Formula; System; Theory; Remark; Calculated electronic band gap of the thin slab prior to the step, with surface states included [eV]; pre-reaction highest occupied energy level of the slab with respect to vacuum [eV]; Vacuum-aligned LUMO level of the starting slab [eV]; Calculated thin-slab energy gap at the reaction saddle point, taking surface states into account [eV]; Calculated electronic band gap of the product-adsorbed thin slab, with surface states included [eV]
noncrystalline SiO2 surface with 4.1 OH per 100 Å²; "etch step (*O)2SiCl2 + HCl(g) → (*O)SiCl3 + *OH (HCl breaking the Si-O back bond; once the site has reacted with 1 HCl), fourfold-coordinated Si, initially 1.60/1.61 Å from its O neighbors and 2.03/2.04 Å from its Cl neighbors, 1.61 Å bond dissociates, 1.45 nm² simulation cell"; HSE06-D3(BJ)//r²SCAN+rVV10; "one patch of a glass that a learned potential made; one site of one small amorphous model; the surface is metastable, as it has a lower form"; 7.42; -8.92; -1.50; 6.34; 7.47
Si(100)-(2×1), with one H on each dimer atom; "etch step (*Si)2(*SiH)CH + HCl(g) → (*Si)(*SiH)CH2 + *SiCl (HCl breaking the C-Si back bond; C in place of the reacting Si atom), 1.18 nm² cell"; HSE06-D3(BJ)//r²SCAN+rVV10; its k-points omit Γ, so the gap may be too wide; 2.08; -5.43; -3.35; 2.04; 2.20